* TiAgAl2 (No. 123), point defect Ti_Ag^{0}, 32-atom supercell, referenced to the pure elements: PET-OMat-S (machine-learned potential) formation enthalpy 0.22 eV
* La3As2S (010) (No. 71), 9.0 Å thick: GAM surface formation energy 0.49 J/m²
* Au2Al (010) (No. 36), 8.8 Å thick: GAM vacuum work function 4.53 eV
* tungsten diphosphide (WP2) (No. 12), point defect Sn_P (8-fold site), site fraction 1/24: HSE06 mean density of states in a window of roughly ±0.4 eV centred on E_F 0.246 states/eV per atom
* MgScPd4Ga2 (R-3m), neutral Sc vacancy, 32-atom cell: HSE03 mean density of states in a window of roughly ±0.4 eV centred on E_F 0.388 states/eV per atom
* Hf10Ga6C (No. 162), point defect Ga_i^{0}, 34-atom supercell, referenced to the pure elements: MS-B86bl (remark: doubtful: it includes the strain energy of another functional's geometry) formation enthalpy 0.47 eV
* β-TaNO (110), 7.0 Å thick: LDA (remark: doubtful: it includes the strain energy of another functional's geometry) surface formation energy 2.14 J/m²
* Ca2SbAt (No. 166), point defect Br_At, site fraction 1/7: PET-MAD-S 1.6 (machine-learned potential) energy of substitution -0.86 eV
* niobium(II) sulfide (NbS) (No. 156), point defect Bi_Nb, site fraction 1/18: PBEsol mean density of states in a window of roughly ±0.4 eV centred on E_F 0.608 states/eV per atom
* iridium dioxide (IrO2) (No. 136), (100) face, 9.0 Å thick: PBEsol surface formation energy 2.25 J/m²
* MoGe5N8 (No. 51), pair in the close arrangement: r2SCAN (remark: doubtful: the moment doesn't fit the electron count, so bands are partly filled on this k-mesh) calculated E_gap (HOMO-LUMO) 0.000 eV
* Hf4VN4 (I4/m), (100) surface, 3.4 Å film: HSE06 mean density of states in a window of roughly ±0.2 eV centred on E_F 0.267 states/eV per atom, spin polarisation in the vicinity of the Fermi level 8.24 %, largest local magnetic moment (spin contribution) 2.018 μB
* Nb2Ni2GeSi (Pmc21), (110) surface, 9.8 Å film: r2SCAN vacuum work function 3.61 eV
* ordered Cs0.2Rb0.8I (11-20) (No. 166), 5.2 Å thick: HSE06 average nearest-neighbor distance 3.552 Å, film thickness measured between the outermost atomic centers 2.631 Å, shortest interatomic contact 3.533 Å
* AuBiOS (Cmme), N substituting for O, 12.5% N: v2-sregTM mean density of states in a window of roughly ±0.4 eV centred on E_F 0.137 states/eV per atom
* ordered Mg1.5Zn0.5AgF5 (No. 8): PET-MAD-S 1.6 (machine-learned potential) E_f -2.92 eV/atom
* HfTiS4 (C2/m), sheet, 4 layers: HISS calculated smallest direct gap 1.561 eV
* Ru4FeIr4 (I4/mmm), (101) surface, 10.2 Å film: r2SCAN (remark: doubtful) surface formation energy 3.21 J/m²
* ordered Ge0.75Si0.25 (No. 148), point defect V_Ge^{0}, 64-atom host supercell, Si-rich regime: LDA (remark: doubtful: it includes the strain energy of another functional's geometry) formation enthalpy 1.62 eV
* CdInSbS (R3m), (11-20) surface, 4.4 Å film: r2SCAN calculated band gap 2.26 eV
* ZrP2O6F2 (No. 147), point defect F_i^{0}, 33-atom supercell, referenced to the pure elements: r2SCAN+D3(BJ) formation enthalpy 0.21 eV
* BaSr2Cu3As3 (No. 155): PBEsol bulk modulus B 63 GPa
* ordered Pb2CdTe0.5S0.5Se2 (No. 5): HSE06 density ρ 7.620 g cm⁻³, average nearest-neighbor distance 2.877 Å, length of lattice vector a 7.473 Å, lattice parameter b 12.79 Å, lattice parameter c 7.453 Å, β (conventional cell) 110.6 °
* Cu3Au-type VIr3, point defect Hf_V, site fraction 1/8: optB88-vdW mean density of states in a window of roughly ±0.4 eV centred on E_F 0.614 states/eV per atom
* Sn2MnTe4 (No. 12): PBEsol length of lattice vector a 15.05 Å, lattice parameter b 4.067 Å, lattice parameter c 7.347 Å, density ρ 6.591 g cm⁻³, average nearest-neighbor distance 2.811 Å, β (conventional cell) 115.9 °
* niobium subcarbide (Nb2C) (No. 164): r2SCAN length of lattice vector a 3.132 Å, lattice parameter c 4.979 Å; vs measured: a = 3.128, c = 4.974 Å (Mo2C type, pseudohexagonal)
* ordered In0.375Al0.625P0.125As0.875 (No. 160): LDA calculated largest energy gap near the Fermi level 0.622 eV, calculated E_gap (HOMO-LUMO) 0.622 eV
* TiWPt2Si4 (P4/mmm), neutral Ti-on-Pt antisite (next to 2 Pt, 8 Si and 4 W), 32-atom cell, from the pure elements: vdW-DF-cx (remark: doubtful: it includes the strain energy of another functional's geometry) formation enthalpy 0.87 eV
* Ir2S3 (Pbcn), (010) surface, 9.0 Å film: N12-SX electron affinity χ 4.95 eV
* RbZnP (11-20) (No. 194), 4.1 Å thick: HISS ionization potential (IP) 3.29 eV
* HfRuSi (010) (No. 62), 4.0 Å thick: mBEEF calculated band gap 0.00 eV
* SnGe5Te6 (Pm), Al substituting for Ge (site 3 of 3), 1 in 10: r2SCAN length of lattice vector a 4.437 Å, lattice parameter b 12.66 Å, lattice parameter c 6.168 Å, mean dopant–neighbour distance over the 6 closest atoms 2.984 Å, change in average atomic volume -1.110 %